DFT results

monoclinic hafnia, N-vacancy pair (N$_{O}$–v$_{O}$), charge 0, spin 1/2, on the O site with 4 Hf at a mean 2.20 Å and the O site with 3 Hf at a mean 2.08 Å, about C1 symmetry, nucleus: N with 4 Hf at 2.08 to 2.20 Å, part of the defect, 4.38 Å from the atom with the most spin
functional: DD-PBE0 on HSE06 geometries
remark: the sign means little, as η is near 1
quadrupole coupling eQVzz/h of ¹⁴N: 0.70 MHz

wurtzite aluminum nitride [P6$_{3}$mc], vacancy-H pair (v$_{Al}$–H$_{i}$), charge -1, spin 1/2, about Cs symmetry, nucleus: N with 3 Al at 1.80 to 1.82 Å, 3.36 Å from the atom with the most spin, mean of 2 alike
functional: PBEsol on HSE06 geometries
remark: the sign means little, as η is near 1
quadrupole coupling eQVzz/h of ¹⁴N: -0.46 MHz

β-silicon nitride, B-O pair (B$_{Si}$–O$_{N}$), charge -1, spin 1/2, on the N site with 3 Si at a mean 1.74 Å, about C1 symmetry, nucleus: N with 1 B at 1.54 Å and 2 Si at 1.70 to 1.71 Å, 1.54 Å from the atom with the most spin
functional: r2SCAN on HSE06 geometries
remark: this charge is never the stable one
quadrupole coupling eQVzz/h of ¹⁴N: -2.33 MHz
net spin on the atom (in its Voronoi cell): 0.041 electrons

Si$_{2}$N$_{2}$O (disilicon dinitride oxide) [Cmc2$_{1}$], F-vacancy pair (F$_{O}$–v$_{Si}$), charge -2, spin 1/2, about C1 symmetry, nucleus: N with 2 Si at 1.62 Å, 3.11 Å from the atom with the most spin
functional: DD-PBE0 on HSE06 geometries
remark: the sign means little, as η is near 1
quadrupole coupling eQVzz/h of ¹⁴N: -0.98 MHz

wurtzite gallium(III) nitride [P6$_{3}$mc], Sb incorporated on the Ga sublattice, charge +1, spin 1/2, about C3v symmetry, nucleus: N with 3 Ga at 1.97 Å and 1 Sb at 2.07 Å, 3.44 Å from the atom with the most spin, mean of 3 alike
functional: r2SCAN on HSE06 geometries
quadrupole coupling eQVzz/h of ¹⁴N: 1.04 MHz
net spin on the atom (in its Voronoi cell): 0.137 electrons

monoclinic gallium(III) oxide, C-N pair (C$_{O}$–N$_{O}$), charge 0, spin 1/2, on the O site with 3 Ga at a mean 1.87 Å and the O site with 3 Ga at a mean 1.87 Å, about Cs symmetry, nucleus: N with 1 C at 1.43 Å and 3 Ga at 1.97 to 2.06 Å, part of the defect, 1.43 Å from the atom with the most spin
functional: PBEsol on HSE06 geometries
remark: this charge is never the stable one; the sign means little, as η is near 1
quadrupole coupling eQVzz/h of ¹⁴N: -1.76 MHz

diamond cubic Si [Fd-3m], B on Si's site next to N on Si's site, charge -1, spin 1/2, about C3v symmetry, nucleus: N with 3 Si at 1.83 to 1.84 Å, part of the defect, 3.48 Å from the atom with the most spin
functional: r2SCAN on HSE06 geometries
remark: sensitive to the k-mesh
quadrupole coupling eQVzz/h of ¹⁴N: -3.22 MHz
net spin on the atom (in its Voronoi cell): 0.029 electrons

4H-silicon carbide, P-N pair (P$_{Si}$–N$_{i}$), 4H polytype, charge +1, spin 1/2, on the quasi-cubic site of Si, about C1 symmetry, nucleus: N with 1 C at 1.36 Å and 2 Si at 1.70 to 1.72 Å, part of the defect, 1.36 Å from the atom with the most spin
functional: r2SCAN on HSE06 geometries
quadrupole coupling eQVzz/h of ¹⁴N: -3.51 MHz
net spin on the atom (in its Voronoi cell): 0.074 electrons